Calculated properties

| compound | space group | case | theory | remark | result |
|---|---|---|---|---|---|
| Si–N bond scission by NH4⁺/HF2⁻ in water for the Si(NH2)2(OH)-NHSiH3 cluster model of silicon nitride | - | 3 further explicit waters, etchant at 1 mol/L, its parts already together, associative path | r2SCAN-D4/SMD//B3LYP-D4 | this method missed its lab check | free energy of the product complex with respect to the isolated reactants at 25 °C -60.7 kJ mol⁻¹ |
| initially clean monoclinic ZrO2(-111) with 10.5 HF per nm² adsorbed | - | 1.33 nm² cell | r2SCAN+rVV10 | a rebuilt layer, which a real surface needn't reach; from a provisional projection | ICOHP before modification, averaged over the intact back bonds between O and lifted surface Zr bound to 5 added F -3.30 eV; bond-averaged ICOHP after modification between a lifted surface Zr bound to 5 added F and the O neighbours to which it is still back-bonded -3.98 eV |
| rutile stannic oxide | P42/mnm | substitutional vanadium on the Sn site, with the pure elements as reservoirs | rev-vdW-DF2 with HSE06 band edges | not checked against measurements | formation energy with the Fermi level at midgap -2.48 eV; most stable charge state with the Fermi level at midgap 1 e |
| β-Si3N4(0001) with 6.0 NH2 and 6.0 NH per nm² | - | etch step (*N)SiF3 + H2(g) → *NH + SiHF3(g) (H2 breaking the last Si-N back bond; once the site has reacted with 2 HF; the site also has a dative bond), 1.50 nm² cell | HSE06-D3(BJ)//r2SCAN+rVV10 | r2SCAN+rVV10 missed its lab check on barriers; the reference surface relaxed to a lower form | intrinsic activation barrier (referenced to the adsorbed reactants) 1.87 eV; TS energy relative to isolated reactants 1.78 eV; ΔE‡_rev (adsorbed products → TS) 1.68 eV |
| 4H-SiC | P63mc | Ge on C's site, 4H polytype, hexagonal (h) C site, neutral | r²SCAN | - | minimum principal value of the onsite force-constant tensor Φ_ii of the germanium atom 27.2 eV/Å²; on-site IFC of Ge (intermediate axis) 28.1 eV/Å²; maximum principal value of the onsite force-constant tensor Φ_ii of the germanium atom 28.1 eV/Å² |
| amorphous InGaZnO4 of low density (4.75 g/cm³) | - | O atom (bonded to 1 In, 1 Ga and 1 Zn; 3.16 Å from the defect) at an O vacancy holding one H (charge +1; as H on metal; the missing O was bonded to 1 In and 2 Ga; nearest metals In at 2.0 Å, Ga at 2.7 Å, Ga at 2.9 Å, Zn at 3.2 Å and Zn at 3.3 Å) | HSE06 on r2SCAN geometries | such values missed their lab check; a learned potential made the glass; includes a lasting rearrangement of the glass | ¹⁷O C_Q 4.65 MHz |
| model SiOCH: methylated a-SiO2, 2.8 Si-CH3 nm⁻², 1.4 OH nm⁻² | - | reaction OH* + imidazole → N2C3H3* + H2O, 1.45 nm² cell, gas at 10 Pa | transition-state theory on HSE06-D3(BJ)//r2SCAN+rVV10 | r2SCAN+rVV10 missed its lab check on sticking probabilities; one patch of a glass that a learned potential made; the slab may have a lower form | activation energy for reaction out of the adsorbed state from the Arrhenius equation at 250 °C 2.38 eV; base-10 logarithm of the unimolecular rate constant from the adsorbed state in s⁻¹ at 250 °C -10.0; log10(k_rev/s⁻¹) at 250 °C -2.1; log10 of the reactive sticking probability at 250 °C -17.5 |
| intermediate in the aqueous oxidation of the Ge-Si bond of Ge(SiH3)(OH)2-SiH3 (a cluster model of SiGe) by peracetic acid with HF | - | 3 further explicit waters, etchant at 1 mol/L, its parts already together, multistep oxidation; at this point: with the bond whole | B3LYP-D4/C-PCM | - | r(Ge–Si_leaving) 2.449 Å |
| gas-phase ion-pair formation e⁻ + RhCp(CO)(PMe3) → RhCp(PMe3)⁻ + CO⁺ + e⁻ | - | - | r2SCAN-D4//ωB97X-D3(BJ) | not checked against measurements | reaction threshold energy from thermochemistry at 0 K 15.88 eV |
| elementary step TiNF3* + H* → TiNF2* + HF* on N/Ti-terminated TiN(100) | - | - | r2SCAN+rVV10//rev-vdW-DF2 | the same calculation in rev-vdW-DF2 missed its lab check; freeing the products takes more than this barrier; a reactant or product has no intact minimum | barrier height from the separately adsorbed reactants 1.92 eV |
| hexagonal vanadium disilicide(10-12) surface | P6222 | outer planes as cut: Si2/Si/VSi/V at depths of 0.0/0.4/0.8/1.2 Å | rev-vdW-DF2 | not checked against measurements | surface energy per unit area (at mid-range chemical potentials) 2.16 J/m2; surface energy per unit area (Si-poor limit) 2.22 J/m2; surface energy per unit area (Si-rich limit) 2.11 J/m2 |
| one rhenium atom on an unsupported hexagonal BN monolayer with a 21.8° tilt boundary of five- and seven-membered rings, with B-B bonds | - | - | rev-vdW-DF2 on r2SCAN+rVV10 geometries | the same calculation in r2SCAN+rVV10 missed its lab check; a second code binds it more weakly | maximum binding energy over all sites, relative to the free atom (positive = bound) 1.40 eV; transition-state energy relative to the isolated atom, for passage through the sheet 0.27 eV |
| gas-phase ion-pair formation e⁻ + In(NHMe) → In⁺ + NHMe⁻ + e⁻ | - | - | CCSD(T)//ωB97X-D3(BJ) | not checked against measurements | reaction threshold energy from thermochemistry at 0 K 8.05 eV |
| CH3CH2CH on Rh(111) | - | - | rev-vdW-DF2 | this method missed its lab check; some starts fell apart, so it may be short-lived | formation energy with CH4(g) and H2(g) as reference states 1.61 eV |
| EtNH2 adsorbed on Ru(0001), with a full layer of H in fcc hollows | - | coverage 0.99 per nm², intact | r2SCAN+rVV10 | not checked against measurements | E_slab+ads − E_slab − E_ads,free -0.65 eV |
| gas-phase reaction [InEtCl2]2 → 2 InEtCl2 | - | - | ωB97M-V//PBE0-D3(BJ) | - | reaction enthalpy for dissociation at 298 K 138.5 kJ mol⁻¹; G(products) − G(reactants) at 298 K and 1 bar 79 kJ mol⁻¹; G(products) − G(reactants) at 500 K and 1 bar 36 kJ mol⁻¹; G(products) − G(reactants) at 700 K and 1 bar -6 kJ mol⁻¹ |
| reaction Ni(dmap)* → Ni(CH3N(CH3)CH2C(CH3)O)* + H* on Ni(111) | - | dmap: 1-dimethylamino-2-propoxide | harmonic transition-state theory on rev-vdW-DF2 | this method missed its lab check on barriers | log10 of the forward rate coefficient in s⁻¹ at 200 °C 5.8; log10 of the forward rate coefficient in s⁻¹ at 300 °C 7.2; log10 of the forward rate coefficient in s⁻¹ at 400 °C 8.2; common logarithm of the rate constant of the back reaction in s⁻¹ per site, at 300 °C and unit coverages 5.8 |
| the reaction CCCC* → CCC* + C* on Si-terminated IrSi(011) (axes b < a < c) | - | - | optB88-vdW//rev-vdW-DF2 | not checked against measurements | reaction energy E_rxn, non-interacting separate adsorbates 1.21 eV |
| diamond cubic silicon | Fd-3m | substitutional Al dopant paired with O at an interstitial site (Al_Si–O_i), charge -1, atom: O with 1 Si at 1.59 Å and 1 Al at 1.69 Å, part of the defect | r2SCAN ΔSCF | such values missed their lab check; one k-point can split like atoms by about 0.3 eV | O 1s XPS chemical shift vs. interstitial O (q = 0) -1.39 eV; initial-state term of ΔE_B(O 1s) (reference: interstitial O, defect charge 0) -1.24 eV; O 1s XPS shift due to final-state effects (referenced to interstitial oxygen in the 0 charge state) -0.15 eV |
| free-standing HfO2 slab (parent phase: tetragonal P42/nmc, orientation: (112), cation layers: 8) | - | indexed on a 3.6 × 3.6 × 5.2 Å cell, in-plane lattice relaxed, with areas as cut, bare | r2SCAN+rVV10 | not checked against measurements; the film left that phase as it relaxed, and what it became depends on the search | bond length averaged over cation layer 1 as counted from each of the two surfaces 2.106 Å; bond length averaged over cation layer 2 as counted from each of the two surfaces 2.120 Å; bond length averaged over cation layer 3 as counted from each of the two surfaces 2.134 Å; bond length averaged over cation layer 4 as counted from each of the two surfaces 2.124 Å |
| one sodium atom on an unsupported 1H-MoS2 monolayer with two neighbouring columns of sulfur removed | - | where it lands, in a periodic sheet of 77 atoms | HSE06+rVV10 on r2SCAN+rVV10 geometries | - | absolute HOMO level on the vacuum scale, atom side -5.51 eV; energy of the lowest unoccupied state referenced to the atom-side vacuum level -4.33 eV |
| gas-phase reaction HfCl4 + cyclo[OSiH2OSiH2] → Hf(OSiH2OSiH2Cl)Cl3 | - | second reactant: a molecular model of a siloxane ring of two Si; surface modeled: silica | transition-state theory with Eckart tunneling on ωB97M-V//ωB97X-D3(BJ) | not checked against measurements; overstated, as the saddle lies below the reactants | log10 of the high-pressure-limit rate constant (cm³ molecule⁻¹ s⁻¹) at 100 °C -9.6; log10 of the high-pressure-limit rate constant (cm³ molecule⁻¹ s⁻¹) at 200 °C -9.6; log10 of the high-pressure-limit rate constant (cm³ molecule⁻¹ s⁻¹) at 300 °C -10.0; log10 of the high-pressure-limit rate constant (cm³ molecule⁻¹ s⁻¹) at 400 °C -10.4 |
| an isolated pair of neutral Al and Zn atoms | - | lowest electronic state found, classical scattering by the repulsive part of the potential, by centre-of-mass energy | scalar-relativistic LDA | not checked against measurements | σ_MT(E = 100 eV) 2.91 Å²; σ_MT(E = 300 eV) 1.74 Å²; σ_MT(E = 1000 eV) 0.859 Å²; σ_MT(E = 3000 eV) 0.397 Å² |
| amorphous Al2O3 with 7.2 F per nm² | - | full inhibitor layer of aniline (bound by aniline → aniline*), 1.11 nm² cell, 0.9 molecules per nm² | transition-state theory on rev-vdW-DF2//r2SCAN+rVV10 | r2SCAN+rVV10 missed its lab check on layers' densities and losses; one more molecule would fit; one patch of a glass that a learned potential made; the slab has a lower form | common logarithm of k_des in s⁻¹ for the molecularly adsorbed species leaving intact at 150 °C -2.5; common logarithm of k_des in s⁻¹ for the molecularly adsorbed species leaving intact at 250 °C 1.5; common logarithm of k_des in s⁻¹ for the molecularly adsorbed species leaving intact at 350 °C 4.2; common logarithm of k_des in s⁻¹ for the molecularly adsorbed species leaving intact at 450 °C 6.1 |
| polar Pca2₁ phase of HfO2 with 9.38 cat.% Mg and compensating vacancies on 4.69% of O sites | - | stress-free, one quasi-random Hf29Mg3O61 cell, single domain, axis 1 the long one and 3 along the polarization as counted from fluorite | r²SCAN | not checked against measurements; functionals disagree widely | d33,f (clamped film, along c) -1.96 pm/V |
| substrate-free brookite-type TiO2 film ((100) orientation, 6 cation layers) | - | indexed on a 9.2 × 5.4 × 5.1 Å cell, in-plane lattice relaxed, with areas as cut, bare | r2SCAN+rVV10 | not checked against measurements; the k-mesh can miss a band edge | electron affinity from the bulk CBM, averaged over both surfaces 5.38 eV |
| gaseous VBr4 | - | name: vanadium tetrabromide | ωB97X-D3(BJ) | - | V–Br distance (center to ligand) 2.260 Å; smallest Br–V–Br bond angle 108 degrees; largest angle subtended at V by two Br atoms 110 degrees |
| bare (111)-oriented iridium surface | - | C atom (bonded to O and 2 C, and to Ir of the surface; C-O 1.40 Å, C-C 1.49 to 1.51 Å, C-surface Ir 2.18 Å) of intact adsorbed acetylacetone (enol), coverage 0.98 per nm² | PBEsol ΔSCF on r2SCAN+rVV10 geometries | not checked against measurements | core-level C 1s binding-energy shift (relative to C bonded to O and 2 C in gaseous Hacac, 1.25, 1.43 and 1.50 Å from its heavy neighbours, after adding the adsorbate-free surface's work function) -1.89 eV |
| gas-phase dissociative electron attachment e⁻ + HfCpMe3 → HfCpMe2⁻ + CH3 | - | - | PBE0-D3(BJ)//ωB97X-D3(BJ) | not checked against measurements | reaction threshold energy from thermochemistry at 0 K 3.03 eV |
| gaseous As(NMe2)2 | - | name: bis(dimethylamido)arsenic | ωB97X-D3(BJ) | - | q_Hirshfeld(As) 0.17 e; charge per NMe2 ligand (Hirshfeld) -0.08 e; integrated spin density on the As atom (Hirshfeld partitioning) 0.71; integrated Hirshfeld spin density on each dimethylamido ligand 0.14 |
| cubic germanium | Fd-3m | Bi_Ge at the ISF on the (111) plane, charge 0, with its carrier, as in a heavily doped crystal | HSE06 on r2SCAN geometries (VASP) | not checked against measurements; the cell has little or no gap | segregation energy at the site closest to the fault plane (negative = bound) -0.106 eV |
| metathesis reaction SiH3N(CH3)2 + SiH2I2 → SiH3I + SiH2IN(CH3)2 in the gas phase | - | - | PW6B95-D3(BJ)//ωB97X-D3(BJ) | not checked against measurements | activation enthalpy at 298 K relative to the separated reactants on the singlet surface 42.1 kJ mol⁻¹ |